Simulation summary

compound & symmetry & case & functional & remark & result \\
\hline
OH-terminated m-ZrO2(-111) (4.5 bridging OH nm⁻²) & - & C atom (bonded to 3 F and C) of intact adsorbed CF3COOH, θ = 0.75 nm⁻² & r2SCAN ΔSCF on r2SCAN+rVV10 geometries & not checked against measurements; at best metastable, as a reacted form is lower; a bond of the surface opens & chemical shift ΔE_b of the carbon 1s binding energy relative to carbon bonded to 3 fluorine atoms and to carbon in CF3COOH vapour -2.35 eV; C 1s BE shift due to initial-state effects (ref. C bound to 3 F and C in CF3COOH vapour) -0.92 eV; relaxation contribution to the C 1s chemical shift, referenced to carbon bonded to 3 F and one C in the free CF3COOH molecule -1.43 eV \\
gas-phase dissociative ionization e⁻ + ScCl2(NHtBu) → ScCl(NHtBu)⁺ + Cl + 2 e⁻ & - & - & B2GP-PLYP-D3(BJ)//ωB97X-D3(BJ) & not checked against measurements & thermodynamic threshold (T = 0 K) 11.11 eV \\
zinc-blende ZnS & F-43m, no. 216 & point defect Fe_Zn & r2SCAN & - & unpaired-spin count for q = +1 5; unpaired-spin count for q = 0 4; unpaired-spin count for q = -1 3; Fe local moment for q = +1 (PAW sphere) 3.77 Bohr magnetons; Fe local moment for q = 0 (PAW sphere) 3.43 Bohr magnetons; Fe local moment for q = -1 (PAW sphere) 2.70 Bohr magnetons \\
the aqueous equilibrium [Pt(C3H4N2)(H2O)3]²⁺ + C3H4N2 ⇌ [Pt(C3H4N2)2(H2O)2]²⁺ + H2O & - & ligand, in any protonation state: pyrazole & ωB97M-V/SMD//B3LYP-D4 with 12 explicit outer waters plus a DLPNO-CCSD(T) correction found without them & the same calculation in ωB97M-V/SMD missed its lab check; the method's mean absolute error on like measurements is 2.3 log units & base-10 logarithm of the binding constant K at 25 °C 13.1 \\
SiH3* on TaSi2(10-12) (Si-terminated) with 7.9 Br per nm² pre-adsorbed & - & 1.53 nm² surface supercell & r2SCAN+rVV10//rev-vdW-DF2 & the same calculation in rev-vdW-DF2 missed its lab check on clean surfaces; the surface itself rearranges; an adsorbed state may be short-lived; the layer has a lower arrangement that the search missed; may include a further rebuilding of the surface & formation energy relative to SiH4(g) and H2(g) 0.65 eV; weakening of adsorption relative to the clean surface (positive if weaker) 1.62 eV \\
hydrogenated a-SiC containing 42 atom % H (Si40C44H60 supercell) & - & reaction Si-Si + CH3OH → Si-OCH3 + H-Si of one molecule with one Si-Si bond, cleaving one typical 2.38 Å bond, attacked Si center with 3 C and 1 Si ligands, leaving Si with 3 C and 1 Si, angles to the bond at the leaving atom 97°, 109° and 115° & transition-state theory on r2SCAN+rVV10 & not checked against measurements; the glass is a bond-switching model; other bonds change too; no tunnelling or back reaction & log10 prefactor (s⁻¹, incl. ZPE term, 25 °C) 12.7; decadic logarithm of the rate coefficient in s⁻¹ for a molecule in the site neighbouring the bond at 400 °C -12.4; common logarithm of the rate per bond in s⁻¹ at sorption equilibrium with 1 bar of gas at 400 °C -14.9; log10 prefactor (s⁻¹, incl. ZPE term, 400 °C) 11.6; decadic logarithm of the rate coefficient in s⁻¹ for a molecule in the site neighbouring the bond at 900 °C -2.5; common logarithm of the rate per bond in s⁻¹ at sorption equilibrium with 1 bar of gas at 900 °C -6.7 \\
AlP (F-43m) with S on 3.12% of the P sites (7.6×10²⁰ cm⁻³) & - & periodic array of neutral dopants, at the undoped r2SCAN lattice & r2SCAN & not checked against measurements & SOC correction to E_F − E_C in a rigid-band model of the pristine host at equal electron density 0.000 eV \\
Si(100)-(2×1), with one H on each dimer atom, then modified (added HCl: 5.1 per nm²) & - & recoil ejection of Cl from the surface, kick along the outward normal to the Cl atom, which has 1 Cl-Si bond to the surface and is outermost, 1.18 nm² cell at 0 K, one trajectory after a recoil of 4.585 eV, the departing fragment being the kicked atoms with any ligands that hung on them, less any that have broken away & r2SCAN molecular dynamics & - & sphere-integrated spin magnetization of the escaping fragment at 10.37 fs 0.00 Bohr magnetons; sphere-integrated spin magnetization of the escaping fragment at 22.62 fs 0.00 Bohr magnetons; sphere-integrated spin magnetization of the escaping fragment at 38.02 fs 0.00 Bohr magnetons; sphere-integrated spin magnetization of the escaping fragment at 60.02 fs 0.00 Bohr magnetons; sphere-integrated spin magnetization of the escaping fragment at 123.82 fs 0.06 Bohr magnetons; sphere-integrated spin magnetization of the escaping fragment at 233.82 fs 0.08 Bohr magnetons \\
In-Zn-O in the amorphous phase (In:Zn at. ratio 1:2) & - & In atom (bonded to 5 O; 3.76 Å from the defect) at interstitial H (charge -1; as a hydroxyl; nearest metals Zn at 2.5 Å, In at 2.8 Å, Zn at 2.9 Å, Zn at 3.1 Å and In at 3.1 Å) & LAK on r2SCAN geometries & such values missed their lab check, which had only other elements; a learned potential made the glass; it may ionize in a larger cell; metals trap two of the electrons, and in HSE06 such forms are almost never as stable as charge +1 & ¹¹⁵In quadrupolar coupling constant C_Q -160 MHz \\
oxygen vacancy near the interface between HfO2 and Ga-terminated GaAs(001) & - & 2.3 Å into the amorphous HfO2 from interface 2, the lower cation-terminated (001) face of GaAs against HfO2, at a site bonded to 3 Hf & TASK & one site in one model; one charge is only metastable; the defect moves or rebonds away from this site; a charge may be bound only by the small cell; the same calculation in HSE06 missed its lab check & Fermi level position above the GaAs VBM where the stable charge state changes between +1 and 0 2.33 eV \\
bare GaN(10-10) & - & surface N atom (bonded to H and 3 Ga; level with the adsorbate-free surface's top heavy atom) beside reacted HCl (split into Cl (on Ga) and H (on N)), coverage 1.01 per nm² & r2SCAN on r2SCAN+rVV10 geometries & other products may be lower & Q_Bader of N (ground state) -1.50 e; N Bader charge (core-hole state, incl. hole charge) -1.32 e \\
TaAs & I4_1md, no. 109 & free-standing 1.17 nm thick (001) film, 8 atomic planes, different top and bottom terminations (top: Ta), ordered array of 8.4 F adatoms per nm² on the upper surface & PBEsol on rescaled r2SCAN geometries & - & Fermi-level DOS normalized per conductor atom 0.434 states/(eV atom) \\
aqueous Si-N scission with F⁻ as the etching species (SiF3-N(CH3)SiH3 cluster for SiCN) & - & associative attack at 1 molar etchant, with 3 more water molecules included explicitly & LC-ωPBE-D3(BJ)/SMD//B3LYP-D4 & this method missed its lab check & Gibbs free energy of the reactant complex relative to the separated reactants at 25 °C 39.3 kJ mol⁻¹; free-energy difference at 25 °C (first intermediate, an adduct, minus separated reactants) -14.3 kJ mol⁻¹; ΔG‡(TS2) with respect to the separated reactants for Si–O bond formation at 25 °C 20.7 kJ mol⁻¹; free energy of intermediate 2 (an adduct) with respect to the isolated reactants at 25 °C 13.0 kJ mol⁻¹; ΔG(separated reactants → TS3) at 25 °C with 2 H transfers in TS3 17.6 kJ mol⁻¹; Gibbs free energy change for forming the third intermediate (adduct) from the isolated reactants at 25 °C -50.2 kJ mol⁻¹ \\
α-quartz SiO2(0001) with 9.7 geminal silanols per nm² & - & reaction O-H* + AlMe3 → O-AlMe2* + CH4 (first ligand exchange), 1.44 nm² cell & r2SCAN+rVV10 & - & change in activation energy on including ZPE, with the adsorbed state as the initial state -0.09 eV; ΔZPE of the transition state relative to the separated reactants -0.03 eV; zero-point vibrational contribution to ΔE_ads in the pre-reaction state 0.07 eV; zero-point correction to ΔE_rxn, from the separated reactants to the separated products 0.02 eV \\
rutile-type TiO2 with 1 B on the Ti sublattice and 1 F on the O sublattice per 16-formula-unit cell & - & lowest-energy config. found, stress = 0, SG P1, ideal rutile axes, a ≤ b & r2SCAN+rVV10 & not checked against measurements; the rutile cell can't hold a distortion that may lower it; undoped rutile TiO2 comes out much too soft; includes local shifts around the defects & mean Ti polar displacement ⟨u_a⟩ 0.004 Å; mean Ti polar displacement along the b axis 0.027 Å; average polar displacement of Ti along c 0.017 Å \\
P42/nmc-phase ZrO2 whose cation sites are 6.25% La and whose anion sites are 3.12% H & - & σ = 0, single SQS configuration, Zr30La2O62H2 & r2SCAN+rVV10 & not checked against measurements & theoretical energy band gap (counting any defect levels) 4.25 eV \\
Ga-Zn-O in the amorphous phase (Ga:Zn at. ratio 1:5) & - & Zn atom (bonded to 4 O; 3.06 Å from the defect) at an O vacancy holding two H (charge +2; as one H on metal and a hydroxyl; the missing O was bonded to 4 Zn; nearest metals Zn at 1.9 Å, Zn at 1.9 Å, Zn at 2.3 Å, Zn at 2.9 Å and Zn at 3.1 Å) & r2SCAN & such values missed their lab check; a learned potential made the glass & ⁶⁷Zn quadrupolar coupling constant C_Q 18.3 MHz; quadrupolar asymmetry parameter η_Q 0.71 \\
wurtzite ZnO & - & point defect Os_Zn, charge +1, spin 3/2, about Cs symmetry, nucleus: Zn with 4 O at 1.95 to 1.97 Å, 3.53 Å from the atom with the most spin, mean of 2 alike & PBEsol on HSE06 geometries & the ground state is unsure & ⁶⁷Zn quadrupolar coupling constant C_Q -2.63 MHz; Voronoi atomic spin population ρ 0.013 electrons \\
thermally driven ALD of molybdenum on Mo(111) with [Mo(η5-C5H5)(CO)2(NO)] in the first half-cycle and H2 in the second & - & doses: 10 Pa for 2 s then 100 Pa for 10 s, with 5 s purges & a mean-field microkinetic model on rev-vdW-DF2 (worse than guessing on published processes) & this model missed its lab check; the precursor already loosens a ligand as it lands; the model has no sink for the precursor's carbon, so any that stays limits growth; no growth of Mo, with solid C favoured; that may be false, as this functional puts deposition too far uphill & net growth per cycle of molybdenum at a deposition temperature of 100 °C 0.00 atoms/nm² \\
beta-Si3N4 & - & point defect Nb_Si, net charge -1, S = 1 spin state, roughly Cs-symmetric & HSE06 & - & total net spin on nitrogen atoms 0.42 electrons; total net spin on niobium atoms 1.38 electrons; total net spin on silicon atoms 0.20 electrons \\
hydroxylated monoclinic HfO2(001), with 7.6 bridging OH per nm² & - & band of the bend of OH bonded to two Hf (the 3rd highest in wavenumber of 5 such; one mode per cell) at the reacting site after the step O-H* + (O)2HfCl2* → (O)3HfCl* + HCl (earlier: HfCl4 binds at O-H and loses Cl as HCl, then the grafted group loses Cl as HCl to another O-H; one surface proton had also moved), 1.1 nm² cell & r2SCAN+rVV10 & not checked against measurements; the product may have lower forms & IR intensity per cell with the field normal to the surface 1.8 km/mol \\
AlCpCl2* → AlCpCl* + Cl* on the Al/Ru-terminated RuAl(110) surface & - & - & harmonic transition-state theory on r2SCAN+rVV10//rev-vdW-DF2 & the same calculation in rev-vdW-DF2 missed its lab check on barriers; an adsorbate's ring lies on the surface, and has nearly left its metal; the slab's lower magnetic state isn't used & base-10 logarithm of the forward reaction rate constant in s⁻¹ at 200 °C 9.5; base-10 logarithm of the forward reaction rate constant in s⁻¹ at 300 °C 10.1; base-10 logarithm of the forward reaction rate constant in s⁻¹ at 400 °C 10.5; log10 of the reverse rate constant in s⁻¹ at 300 °C, per site at unit coverages 12.8 \\
wurtzite GaN alloyed with Gd at 33.3% of the cation sites & - & (0001) film with ε_xx = ε_yy = -3% in the film plane, one Ga32Gd16N48 SQS supercell, all dipoles reversed together via the layered hexagonal structure & PBEsol & - & half of the polarisation reversal 2P_s along the c-axis 122.2 μC/cm2 \\
the reaction Me-amd* + H2O2* → HMe-amd* + OOH* on Co(0001) & - & HMe-amd: N,N'-dimethylacetamidine, Me-amd: N,N'-dimethylacetamidinate & harmonic transition-state theory on optB88-vdW//rev-vdW-DF2 & the same calculation in rev-vdW-DF2 missed its lab check on barriers; a reactant or product has no intact minimum & log10 of the forward rate coefficient in s⁻¹ per surface site at 200 °C, for unit coverages of the reactants 11.5; log10 of the forward rate coefficient in s⁻¹ per surface site at 300 °C, for unit coverages of the reactants 11.4; log10 of the forward rate coefficient in s⁻¹ per surface site at 400 °C, for unit coverages of the reactants 11.4 \\
the reaction Al(CH3)2(Cp)* → Al(CH3)2* + (Cp)* on Al-terminated D023-ZrAl3(110) & - & - & optB88-vdW//rev-vdW-DF2 & this method puts whole depositions too far uphill & energy change of the surface reaction, each species adsorbed on its own -0.20 eV \\
abstraction TiBr4(g) + GeH3(g) → TiBr3(g) + GeH3Br(g) & - & - & CCSD(T)//ωB97X-D3(BJ) & the same calculation in ωB97M-V missed its lab check on transition metals' reaction enthalpies & ΔH_rxn at 298 K -37.0 kJ mol⁻¹ \\
Ga-Zn-O in the amorphous phase (Ga:Zn at. ratio 1:1) & - & Ga atom (bonded to 4 O; 3.78 Å from the defect) at an O vacancy holding two H (charge 0; as two H on metals; the missing O was bonded to 2 Ga and 1 Zn; nearest metals Ga at 1.7 Å, Ga at 2.0 Å, Zn at 2.4 Å, Zn at 3.0 Å and Zn at 3.3 Å) & HSE06 on r2SCAN geometries & such values missed their lab check; a learned potential made the glass; the sign means little, as η is near 1 & ⁷¹Ga quadrupolar coupling constant C_Q 13.4 MHz \\
clean (111) surface of iridium & - & band of the bend of IrH bonded to 9 Ir (the lower in wavenumber of 2 such; one mode per cell) at the reacting site before the step Me* + H* → CH4 (earlier: CH4 dissociates at a bond to H), 1.0 nm² supercell & PBEsol & not checked against measurements & IR intensity per cell with the field normal to the surface 0.0 km/mol \\
As• defect bonded to one each of Al, Ga and In near the Al2O3/In0.5Ga0.5As(001) (As-terminated) interface & - & 1.1 Å into the In0.5Ga0.5As from interface 1, the upper As-terminated (001) face of In0.5Ga0.5As against Al2O3, total charge 0, reaction: As-H + H′2 → As-H′ + HH′ & r2SCAN & one path at one site in one model; an end point may not be fully relaxed; more than one step, with one saddle converged; the path dips below its end; not checked against measurements & backward barrier 0.72 eV \\
GaN/Si3N4 heterostructure formed on the polar surfaces of GaN & - & N atom (bonded to 1 H at 1.02 Å and 3 Ga at 1.93 to 1.95 Å; bonded to the added H; 0.9 Å into the GaN from the interface at the N face (000-1) of GaN) at interstitial H (charge +1; 0.2 Å into the amorphous Si3N4 from the interface at the N face (000-1) of GaN) in a stack & r2SCAN ΔSCF on HSE06 geometries & atoms' shifts narrowly missed their lab check; one small model of the interface & N 1s binding energy shift referenced to the average in the interior of defect-free GaN 1.48 eV \\
monolayer MoS2 with 2.9 H per nm² adsorbed & - & surface unit cell of 1.40 nm² & r2SCAN+rVV10 & a rebuilt layer, which a real surface needn't reach & mean Bader charge per added hydrogen atom bonded to 2 Mo -0.26 e; average H–Mo distance for added H with 2 bonded Mo neighbours 1.863 Å \\
a-InGaZnO (In:Ga:Zn = 1:1:2) & - & O atom (neighbours Ga at 1.84 Å (which has 4 O), Zn at 1.89 Å (4 O), In at 2.12 Å (5 O); 2.64 Å from the defect) at interstitial H (charge -1; as H on metal; nearest metals Zn at 1.7 Å, In at 2.0 Å, In at 2.8 Å, Zn at 3.1 Å and Ga at 3.4 Å) & HSE06 on r2SCAN geometries & such values missed their lab check; a learned potential made the glass; usually not the lowest form at this charge & oxygen-17 quadrupolar coupling C_Q 5.70 MHz; quadrupolar asymmetry parameter η_Q 0.54 \\